{"compound": "trigonal Ag1 As2 La1 Zn1", "space_group": "P3m1", "system": "at the lattice parameters of LaAgZnP2", "method": "SOGGA", "remark": "doubtful: the gap is so narrow that the bands may be crossed or inverted", "calculated Eg^dir [eV]": 0.462}
{"compound": "tetragonal Pb4 S5 Zn1", "space_group": "I4", "method": "GGA-PBEsol", "min. optical phonon freq. at Γ (imag. as negative) [1/cm]": -31.08}
{"compound": "Zn2AsI", "space_group": "I-42d", "method": "vdW-DF-C09", "hole eff. mass (directional harmonic avg.) [mₑ]": 0.239, "maximum zone-centre vibrational frequency of the computational cell [1/cm]": 314.5}
{"compound": "monoclinic Ag3 Cu1 Sn2 Y4", "space_group": "Cm", "method": "GGA-PBEsol", "cell volume per atom [Å³/atom]": 22.3}
{"compound": "trigonal Ba1 La2 Se3", "space_group": "P-3m1", "system": "+1.2% shear, axes [11-20] and [0001]", "method": "GGA-PBEsol", "remark": "without LO-TO splitting", "highest phonon wavenumber at q = 0 (without LO–TO splitting) [1/cm]": 186}
{"compound": "tetragonal Ca1 Cu1 In5", "space_group": "P4/mmm", "method": "optPBE-vdW", "calculated energy band gap [eV]": 0.00}
{"compound": "tetragonal Cu1 Hf1 Sc1 Zn1", "space_group": "P4mm", "method": "HSE", "remark": "doubtful: it includes the strain energy of another functional's geometry", "formation energy from the elements [eV/atom]": -0.20}
{"compound": "NbRu5Al4", "space_group": "P4/mmm", "method": "PET-MAD-S 1.6 (machine-learned potential)", "polycrystalline shear modulus in the Voigt-Reuss-Hill approximation [GPa]": 108.6, "VRH-averaged elastic modulus E [GPa]": 276.5, "elastic stiffness c11 [GPa]": 345.9, "elastic stiffness c12 [GPa]": 130.5, "elastic stiffness c13 [GPa]": 127.7, "elastic stiffness c33 [GPa]": 362.0}
{"compound": "orthorhombic ordered NaTa0.5Nb0.5O3", "space_group": "Imm2", "method": "r²SCAN", "formation energy from the elements [eV/atom]": -2.79}
{"compound": "KGeP", "space_group": "R3m", "method": "r²SCAN+rVV10", "formation energy from the elements [eV/atom]": -0.38}
{"compound": "orthorhombic Al2 S3", "space_group": "Imm2", "system": "at the lattice parameters of Al2Se3", "method": "DSH", "calculated energy band gap [eV]": 4.07, "experimental value": "unstrained Al2 S3 (α, P61): band gap = 4.1 eV (300 K)"}
{"compound": "FeSi-type RuSi", "method": "r²SCAN", "a-axis lattice constant [Å]": 4.708, "theoretical density [g/cm3]": 8.218, "mean NN distance [Å]": 2.380, "minimum distance from Si to its nearest neighbors [Å]": 2.380, "largest Si–ligand distance in the first coordination shell [Å]": 2.926, "experimental value": "a = 4.707 Å (B20), density = 8.25 g/cm³ (FeSi type)"}
{"compound": "orthorhombic P1 S3 Tl1", "space_group": "Immm", "method": "M06", "calculated Eg^dir [eV]": 3.476}
{"compound": "tetragonal ordered Ga0.75Al0.25P", "space_group": "I-42m", "method": "r²SCAN+D4", "low-frequency dielectric constant": 10.8}
{"compound": "hexagonal Al1 C4 Ru1 Ti6", "space_group": "P-6m2", "method": "r²SCAN", "formation energy from the elements [eV/atom]": -0.88}
{"compound": "monoclinic Al1 Ga2 O7 P1", "space_group": "Cm", "method": "DFT-LDA", "ΔH_mix relative to Al3PO7 (R3m) and Ga3PO7 (R3m) [meV/atom]": 1.647}
{"compound": "RhPt", "space_group": "P4/mmm", "method": "WC", "calculated energy band gap [eV]": 0.00}
{"compound": "Ruddlesden-Popper Ba2SnO4", "space_group": "I4/mmm", "system": "+1.6% biaxial strain in the (001) plane, other dimensions held", "method": "GGA-PBEsol", "remark": "without LO-TO splitting", "highest phonon wavenumber at q = 0 (without LO–TO splitting) [1/cm]": 542}
{"compound": "tetragonal Au1 Co2 In1", "space_group": "P4/mmm", "method": "MACE-MPA-0 (machine-learned potential)", "cell volume per atom [Å³/atom]": 15.0}
{"compound": "hexagonal B3 Ir2", "space_group": "P63/mmc", "method": "PET-OMAD-S (machine-learned potential)", "bulk modulus [GPa]": 291}
{"compound": "trigonal Bi1 In4", "space_group": "P-3m1", "system": "ε_[1-100] = -1.6%, uniaxial", "method": "DFT-LDA", "density of electronic states g(E) within roughly 0.2 eV on either side of the Fermi level [states/eV per atom]": 0.419, "energy relative to the unstrained structure [meV/atom]": 0.509, "uniaxial stress (tension positive) [GPa]": -0.391}
{"compound": "rhombohedral Al1 P1 Si1", "space_group": "R3m", "system": "+1.5% equibiaxial strain in (11-20)", "method": "r²SCAN", "out-of-plane strain ε⊥ for the (11-20) orientation [%]": -0.778}
{"compound": "K2CaCd2Te4", "space_group": "C2/m", "method": "DD-PBE0", "calculated energy band gap [eV]": 2.31}
{"compound": "AlBN2", "space_group": "Pm", "system": "at 5 GPa", "method": "HSE03", "calculated Eg^dir [eV]": 4.366}